At the r2SCAN level, SrMgTi2N4 (space group P4mm, tetragonal) shows a hole effective mass m_h* harmonically averaged over directions of 0.451 m_e.
According to r2SCAN, ScRhPtSn (space group I-4m2) has a volume per atom of 16.9 A^3/atom.